DFT results

When monoclinic BiAsSe3 [P21/m] is calculated with r²SCAN+rVV10, the hole effective mass mh* at 6° from the (001) normal is 0.27 mₑ, the effective hole mass parallel to b is 0.32 mₑ and the hole effective mass at 6° from the a axis is 0.66 mₑ.

When orthorhombic TlHCO2 [Pnna] is calculated with DFT (r2SCAN), the energy separation between the two highest valence bands is 0.21 eV.

We ran r²SCAN+U+rVV10 on tetragonal thallium zinc manganese bromide Tl2ZnMnBr6 [I4] and found that its magnetization M is 0.00 μ_B/atom.

When tetragonal cesium mercury chromium bromide Cs2Hg2CrBr4 [I4/mmm] is calculated with r²SCAN+rVV10, the EFG Vzz (Cs) is -0.37 ×10²¹ V/m², the ηQ(Cs) is 0.09, the modulus of the cesium nuclear quadrupole coupling e²Qq/h is 0.030 MHz, the highest-frequency Cs NQR line is 0.006 MHz, the EFG Vzz (Cr) is -2.90 ×10²¹ V/m² and the ηQ(Cr) is 0.00.

We ran r²SCAN shifted to the HSE06 gap on monoclinic Bi6HfO16P2 [C2] and found that its refractive index at 589 nm in a direction 9° from the a axis is 2.13, its real part of the refractive index for E ∥ b at 589 nm is 2.19 and its n (λ = 589 nm, E nearly ⊥ ab) is 2.22.

We ran DFT (r2SCAN) on monoclinic Ni-Pd-Pt compound Ni2Pd2Pt5 [C2/m] and found that its D(EF) with spin-orbit interaction is 0.94 per eV per atom.

When monoclinic rubidium silver uranium sulfide Rb2Ag2US4 [C2/m] is calculated with r²SCAN+rVV10, the NN Ag–S separation is 2.51 Å, the NN U–S separation is 2.72 Å and the NN Rb–S separation is 3.35 Å.

We ran r²SCAN + SOC on triclinic C14H4N4F6 [P-1] and found that its valence-band spin-splitting energy is 0.00 meV, its linear spin-splitting coefficient for holes is 0.00 eV Å, its conduction-band spin splitting is 0.00 meV and its CB spin-splitting coefficient α is 0.00 eV Å.

When TiSn6F16 [C2/c] is calculated with r²SCAN+rVV10, the ΔEf is -2.73 eV/atom.

We ran DFT (r2SCAN) on Pd3Zn7 [C2/m] and found that its stiffness coefficient c46 is 2.8 GPa.

We ran r²SCAN+rVV10 on Pb3Te2I2 [C2/m] and found that its electron band mass is 0.30 mₑ.

When rhombohedral Ba-Pt-Al compound BaPtAl2 [R-3m] is calculated with DFT (r2SCAN), the NN Pt–Al separation is 2.55 Å and the NN Ba–Al separation is 3.58 Å.

We ran DFT (r2SCAN) on tetragonal yttrium nickel ruthenium silicide Y4Ni3RuSi4 [P-4m2] and found that its g(EF) is 0.66 per eV per atom.

When rhombohedral lithium molybdenum oxide Li2MoO4 [R-3] is calculated with DFT (r2SCAN), the NN Mo–O separation is 1.76 Å and the NN Li–O separation is 1.93 Å.

When orthorhombic FrCuCm2S4 [Cmcm] is calculated with r²SCAN+rVV10, the abs(ms) on Cm (SOC) is 6.48 Bohr magnetons.

When triclinic C5H7BrO2Pd [P-1] is calculated with r²SCAN+rVV10, the stiffness coefficient c24 is -0.8 GPa, the stiffness coefficient c25 is -1.8 GPa, the stiffness coefficient c26 is 4.9 GPa, the stiffness coefficient c34 is 0.1 GPa, the stiffness coefficient c35 is 2.5 GPa and the stiffness coefficient c36 is -1.7 GPa.

We ran r²SCAN+rVV10 on orthorhombic lanthanum gold arsenide La2AuAs [Cmcm] and found that its g(EF) is 0.59 per eV per atom.

When triclinic Sr2BaSi3O9 [P-1] is calculated with DFT (r2SCAN), the Ba 5p electron count per atom (filled states) is 5.9, the centre of gravity of the occupied Ba 5p states with respect to the top of the valence band is -10.55 eV, the Si 3p electron count per atom (filled states) is 0.9, the centre of gravity of the occupied Si 3p states with respect to the top of the valence band is -4.04 eV, the O 2p electron count per atom (filled states) is 5.2 and the centre of gravity of the occupied O 2p states with respect to the top of the valence band is -2.25 eV.

We ran DFT (r2SCAN) on SrCaPdGa [Amm2] and found that its g(EF) is 0.57 per eV per atom.

When orthorhombic Sc-Sn compound Sc3Sn5 [Fddd] is calculated with DFT (r2SCAN), the unscreened intraband plasma energy is 2.69 eV, the lowest bare plasma energy over all polarisations is 2.52 eV, the lowest volume plasmon energy Ep is 14.18 eV, the quasi-static Q_LSPR (−ε1/ε2) at 633 nm is 0.05, the solar absorptivity of the opaque material is 41 % and the T_vis of a 10 nm film is 21 %.

When orthorhombic strontium iodide SrI2 [Pbca] is calculated with r²SCAN shifted to the HSE06 gap + SOC, the lowest photon energy with direct absorption coefficient α_dir ≥ 1 μm⁻¹ is 4.78 eV, the theoretical onset energy in excess of the band gap Eg is 0.16 eV, the lowest photon energy with direct absorption coefficient α_dir ≥ 10 μm⁻¹ is 5.12 eV, the linear absorption coefficient (direct transitions, 589 nm) is 0.00 per μm and the ideal solar cell efficiency η (thickness L = 0.5 μm, direct absorption) is 0.0 %.

We ran r²SCAN+rVV10 on monoclinic Rb2PtSe2O6 [C2/m] and found that its ΔE_hull is 101 meV atom⁻¹, its atomization energy per atom is 3.90 eV/atom, its ρ_calc is 5.13 g/cm3 and its SOC-corrected formation energy is -1.148 eV/atom.

When orthorhombic C12H8Cl2CoN4 [Fdd2] is calculated with r²SCAN+rVV10 shifted to the HSE06 gap, the refractive index for 589 nm light polarised parallel to the a-axis is 1.89, the real part of the refractive index for E ∥ b at 589 nm is 1.95 and the refractive index along the c axis at 589 nm is 1.60.

When La2CuZrO6 [P21/m] is calculated with DFT (r2SCAN), the theoretical minimum direct band gap is 0.84 eV.

When Ta2V3Al [R-3m] is calculated with DFT (r2SCAN), the average interband ε₂ between 800 and 2500 nm is 53.

When orthorhombic Ca-Pd-In compound CaPdIn4 [Cmcm] is calculated with DFT (r2SCAN), the g(EF) is 0.32 per eV per atom.

When monoclinic BaTi2P4O14 [C2/c] is calculated with r²SCAN+U shifted to the HSE06 gap, the static refractive index n(0) is 1.69, the clamped-ion dielectric permittivity ε(∞) is 2.86, the index of refraction at 589 nm is 1.71, the Δn (long-wavelength limit) is 0.029, the 589 nm birefringence is 0.033 and the V-number is 46.

When tetragonal calcium silver fluoride CaAg5F8 [I-4] is calculated with DFT (r2SCAN), the energy separation between the spin-up and spin-down valence band maxima is 0.07 eV and the absolute difference between majority- and minority-spin CBM energies is 1.17 eV.

When tetragonal cobalt silicide Co4Si [I4/m] is calculated with DFT (r2SCAN), the unscreened intraband plasma energy is 6.38 eV, the lowest bare plasma energy over all polarisations is 6.25 eV, the lowest volume plasmon energy Ep is 20.20 eV, the quasi-static Q_LSPR (−ε1/ε2) at 633 nm is 0.37, the solar absorptivity of the opaque material is 32 % and the T_vis of a 10 nm film is 24 %.

We ran DFT (r2SCAN) on tetragonal CrNdAsO [P4/nmm] and found that its ε2 at 0.5 eV excluding the intraband (Drude) term is 10, its ε2 at 0.75 eV excluding the intraband (Drude) term is 18, its ε2 at 1 eV excluding the intraband (Drude) term is 9.5, its ε2 at 1.25 eV excluding the intraband (Drude) term is 1.9, its ε2 at 1.5 eV excluding the intraband (Drude) term is 1.9 and its ε2 at 2 eV excluding the intraband (Drude) term is 5.0.

We ran DFT (r2SCAN) on tetragonal Y-Rh-In compound Y5Rh2In [I4/mcm] and found that its Y 4d electron count per atom (filled states) is 1.9, its centre of gravity of the occupied Y 4d states with respect to the Fermi energy is -1.91 eV, its Rh 4d electron count per atom (filled states) is 8.4, its centre of gravity of the occupied Rh 4d states with respect to the Fermi energy is -2.59 eV, its In 5s electron count per atom (filled states) is 1.2 and its centre of gravity of the occupied In 5s states with respect to the Fermi energy is -5.79 eV.

When hexagonal Pr-Zn-Ga compound PrZnGa [P63/mmc] is calculated with DFT (r2SCAN), the ε2 at 0.5 eV excluding the intraband (Drude) term is 103, the ε2 at 0.75 eV excluding the intraband (Drude) term is 30, the ε2 at 1 eV excluding the intraband (Drude) term is 23, the ε2 at 1.25 eV excluding the intraband (Drude) term is 24, the ε2 at 1.5 eV excluding the intraband (Drude) term is 19 and the ε2 at 2 eV excluding the intraband (Drude) term is 13.